Simulation summary

compound, symmetry, case, theory, result
indium oxide (In2O3), Pbca, "(0 0 1) surface plane, outermost layer O, subsurface In and O", r2SCAN meta-GGA, height of occupied surface states above the valence-band maximum (VBM) 0.34 eV; mean tensile surface stress (τ11 + τ22)/2 0.0 N/m
AlWO4, C2/m, "(20-1) surface, ending in O over O and Al", r2SCAN+U, height of occupied surface states above the valence-band maximum (VBM) 1.41 eV; mean tensile surface stress (τ11 + τ22)/2 2.3 N/m
MgV4O10, P-1, "(0 1 -1) surface plane, outermost layer VO, subsurface O", r2SCAN+U, height of occupied surface states above the valence-band maximum (VBM) 0.23 eV; mean tensile surface stress (τ11 + τ22)/2 -0.3 N/m
Ca2VO4, Pbam, "(1 1 1) surface plane, outermost layer 2 O, subsurface CaO", r2SCAN+U, height of occupied surface states above the valence-band maximum (VBM) 0.75 eV; mean tensile surface stress (τ11 + τ22)/2 -0.1 N/m
alpha-copper(II) orthovanadate, -, "(0 1 0) surface plane, outermost layer O (out of VO2), subsurface VO (out of VO2) and CuO", r2SCAN meta-GGA, height of occupied surface states above the valence-band maximum (VBM) 0.15 eV; depth of empty surface states below the conduction band minimum 0.20 eV; mean tensile surface stress (τ11 + τ22)/2 0.7 N/m
ZrCuSiAs-type LaZnAsO, P4/nmm, "(101) surface, ending in As over ZnO", r2SCAN meta-GGA, height of occupied surface states above the valence-band maximum (VBM) 0.13 eV; mean tensile surface stress (τ11 + τ22)/2 0.9 N/m
Cs3YF6, I4/mmm, "(1 1 2) surface plane, outermost layer F, subsurface 2 F", r2SCAN meta-GGA, height of occupied surface states above the valence-band maximum (VBM) 0.40 eV; mean tensile surface stress (τ11 + τ22)/2 0.2 N/m
LaAgOS, P4/nmm, "(101) surface, ending in S over AgO", r2SCAN meta-GGA, height of occupied surface states above the valence-band maximum (VBM) 0.52 eV; mean tensile surface stress (τ11 + τ22)/2 0.6 N/m
CsTh2(PO4)3, C2/c, "(2 0 -1) surface plane, outermost layer O, subsurface O and O", r2SCAN meta-GGA, height of occupied surface states above the valence-band maximum (VBM) 0.29 eV; mean tensile surface stress (τ11 + τ22)/2 0.8 N/m
ZnInVF6, C2, "(1 0 0) surface plane, outermost layer half a layer of F, subsurface half a layer of F and F", r2SCAN+U, height of occupied surface states above the valence-band maximum (VBM) 0.14 eV; mean tensile surface stress (τ11 + τ22)/2 0.1 N/m
Ca2ZrSi4O12, P21/m, "(010) surface, ending in half a plane of CaZr over 2 O", r2SCAN meta-GGA, height of occupied surface states above the valence-band maximum (VBM) 0.46 eV; depth of empty surface states below the conduction band minimum 1.48 eV; mean tensile surface stress (τ11 + τ22)/2 -0.6 N/m
Ba2ZnWO6, Fm-3m, "(111) surface, ending in half a plane of Zn over BaO3", r2SCAN meta-GGA, height of occupied surface states above the valence-band maximum (VBM) 0.17 eV; mean tensile surface stress (τ11 + τ22)/2 -0.7 N/m
barium metatantalate (BaTa2O6), Pmma, "(0 0 1) surface plane, outermost layer half a layer of O, subsurface O", r2SCAN meta-GGA, height of occupied surface states above the valence-band maximum (VBM) 0.13 eV; mean tensile surface stress (τ11 + τ22)/2 2.7 N/m
NaSr3SbO6, R-3c, "(10-11) surface plane, outermost layer half a layer of NaSr, subsurface O", r2SCAN meta-GGA, height of occupied surface states above the valence-band maximum (VBM) 0.73 eV; depth of empty surface states below the conduction band minimum 0.92 eV; mean tensile surface stress (τ11 + τ22)/2 -0.2 N/m
GaAl7O12, R-3, "(01-12) surface, ending in half a plane of O over 4 O and 4 Al", r2SCAN meta-GGA, height of occupied surface states above the valence-band maximum (VBM) 2.12 eV; depth of empty surface states below the conduction band minimum 1.80 eV; mean tensile surface stress (τ11 + τ22)/2 2.2 N/m
RbFeS2, Immm, "(0 1 0) surface plane, outermost layer S, subsurface Rb2Fe2S2", r2SCAN+rVV10, height of occupied surface states above the valence-band maximum (VBM) 0.26 eV; depth of empty surface states below the conduction band minimum 0.12 eV; mean tensile surface stress (τ11 + τ22)/2 -0.3 N/m